Calculations on hexagonal PtAuInBi intermetallic in No. 187 with DFT-r2SCAN yield a V/N of 23 Å3/atom.

With DFT-r2SCAN, we obtain for Mg3TeO6 in Ia-3 a ρ of 4.53 g/cc, a decomposition energy ΔE_d (compound minus competing phases) of 28 meV atom⁻¹ and a cohesive energy E_c of 4.75 eV/atom. Measurements on Mg3TeO6 (rhombohedral Mg3TeO6 type, R-3) find a density of 4.47 g/cm³ (X-ray density).

With DFT-r2SCAN, we obtain for ScZr4B4C3 in P-3m1 a ρ_ph(300 K) along the best-conducting direction (r2SCAN) of 13.01 uOhm cm, a ratio of the largest to the smallest principal resistivity calculated with r2SCAN of 1.63, a phonon-limited resistivity at 77 K from the Ziman formula (r2SCAN) of 0.62 uOhm cm, a temperature coefficient of resistivity (TCR) due to electron-phonon scattering at room temperature, calculated with r2SCAN of 0.527 % per K, a Drude mean free time of electrons at room temperature from the r2SCAN functional of 29.4 fs and a r2SCAN plasma frequency of 3.34 eV.

Calculations on tetragonal LiAl5S8 (lithium aluminum sulfide) in No. 119 with DFT-r2SCAN yield a ρ of 2.12 g/cc and a cohesive energy E_c of 4.36 eV/atom. Experimentally, Li0.5Al2.5S4 (alloy, spinel, Fd-3m) has a density of 2.65 g/cm³ (X-ray density).

With r²SCAN+rVV10, we obtain for CuAlGe2N4 in Pc a total magnetic moment per atom of 0.0 μB per atom.

Calculations on tetragonal BaIr2B2 (barium iridium boride) in No. 139 with DFT-r2SCAN yield a ρ of 10.16 g/cc, a decomposition energy ΔE_d (compound minus competing phases) of -32 meV atom⁻¹, a cohesive energy E_c of 6.34 eV/atom and a density of states at the Fermi energy of 0.23 per eV per atom.

With DFT-r2SCAN, we obtain for CsVO3 in Pbcm a ρ of 3.97 g/cc, a decomposition energy ΔE_d (compound minus competing phases) of -24 meV atom⁻¹ and a cohesive energy E_c of 5.33 eV/atom.

Calculations on rhombohedral Au4Sb3 (gold antimonide) in No. 166 with rev-vdW-DF2 yield a total magnetic moment per atom of 0.0 μB per atom.